Calculated properties

| Compound | Space group | Theory | Enthalpy of formation [eV atom⁻¹] | experiment |
|---|---|---|---|---|
| β-MnS | F-43m | optB86b-vdW | -0.65 | formation enthalpy = -47.6 kcal/mol (β, sphalerite, 298 K) |
| α-InCl | - | PBE+D3 | -0.92 | formation enthalpy = -186 kJ/mol (298 K) |